Calculated properties

crystal  symmetry  system  theory  WF [eV]
CoN  F-43m  (331) surface, ending in half a plane of N over half a plane of Co and N  r²SCAN  5.29
Mo3P (101)  #121  Mo termination above Mo and Mo  r²SCAN  4.08
InCo2Y2 (010)  #65  In termination above Y  r²SCAN  4.34
TiHf3Sb2 (101)  #71  a half layer of Hf termination above Sb  r²SCAN  4.14
PdBaAs (10-10)  #187  Ba termination above As  r2SCAN+rVV10  1.96
TaAs2 (001)  #12  As termination above Ta  r²SCAN  5.13
AgPS (010)  #62  AgPS termination above AgPS  r²SCAN  5.26
zeta-Zn13Fe (110)  -  Zn termination above 2 Zn  r²SCAN  4.47
HfZrAu2Ga2  P-6m2  (10-11) surface, ending in half a plane of Au over Ga  r²SCAN  4.10
ZrSc6Y (10-11)  #187  2 Sc termination above 2 Sc and YSc  r²SCAN  3.21
Al4NiY (010)  #63  2 Al termination above Al  r²SCAN  4.11
Ag2SrGe2 (101)  #139  Ag termination above Ge  r²SCAN  4.67
AlNiHf (11-21)  #189  2 Ni termination above 2 Hf  r²SCAN  4.17
Ga3Nb2Hf3 (0001)  #193  a half layer of Nb termination above Hf3Ga3  r²SCAN  3.64
Y2NbRu2  Immm  (101) surface, ending in Y over 2 Ru  r²SCAN  2.79
AlIr3Y2 (01-12)  #166  a half layer of IrAl termination above Y  r²SCAN  3.67